With GGA-PBEsol, we obtain for rhombohedral In5AsSb4 (R3m, No. 160) ((0001)-plane biaxial strain: +4.5%, cell clamped out of plane) a DOS within ~0.2 eV of E_F of 0.082 states/eV per atom, a strain energy of 40.03 meV atom⁻¹ and an average in-plane stress (tensile positive) of 3.843 GPa. With OFR2, we obtain for hexagonal LuAu2 (P6/mmm, No. 191) (+3.6% uniaxial deformation along [0001], cell otherwise fixed) a DOS within ~0.2 eV of E_F of 0.574 states/eV per atom, an average electron speed at the Fermi level of 6.052 10⁵ m/s and an axial stress under uniaxial loading (tensile positive) of 3.985 GPa. Calculations on hexagonal Pt2Sn (P63/mmc, No. 194) with GGA-PBEsol yield a DOS within ~0.2 eV of E_F of 0.432 states/eV per atom. Calculations on Co2GaGe (Fm-3m) with DFT-LDA yield a DOS within ~0.2 eV of E_F of 0.549 states/eV per atom, an average electron speed at the Fermi level of 3.517 10⁵ m/s, a spin polarization near the Fermi level of 6.48 % and a maximum atom-resolved spin moment of 0.565 Bohr magnetons. With SCAN+rVV10, we obtain for hexagonal YFe2N6 (P6/mmm, No. 191) (remark: doubtful) a DOS within ~0.2 eV of E_F of 0.274 states/eV per atom. Calculations on tetragonal Mn4Pt5 (I4/mmm, No. 139) with r²SCAN yield a DOS within ~0.2 eV of E_F of 0.373 states/eV per atom, a spin polarization near the Fermi level of 0.76 % and a maximum atom-resolved spin moment of 4.066 Bohr magnetons. With HSE, we obtain for orthorhombic ZrAu3 (Pmmn, No. 59) a DOS within ~0.2 eV of E_F of 0.389 states/eV per atom. With DFT-LDA, we obtain for tetragonal Mg2Y3 (P4/mmm, No. 123) a DOS within ~0.2 eV of E_F of 1.245 states/eV per atom. With HSE, we obtain for orthorhombic La4CoBiSb (Amm2, No. 38) ([100] axis strained uniaxially by +3%) a DOS within ~0.2 eV of E_F of 0.533 states/eV per atom, a strain energy of 6.497 meV atom⁻¹ and an axial stress under uniaxial loading (tensile positive) of 2.184 GPa. Calculations on LiTiPt6 (P4/mmm) with GGA-PBEsol yield a DOS within ~0.2 eV of E_F of 0.747 states/eV per atom. Calculations on tetragonal Rh3IrAl4 (P4/mmm, No. 123) ((110) in-plane biaxial strain of -2%) with r²SCAN yield a DOS within ~0.2 eV of E_F of 0.266 states/eV per atom, a strain energy of 15.14 meV atom⁻¹ and an average in-plane stress (tensile positive) of -9.551 GPa. With TM, we obtain for tetragonal PtPd3Ni4 (I4/mmm, No. 139) ((001) in-plane biaxial strain of +3%) a DOS within ~0.2 eV of E_F of 1.273 states/eV per atom, a spin polarization near the Fermi level of -71.91 % and a maximum atom-resolved spin moment of 0.799 Bohr magnetons.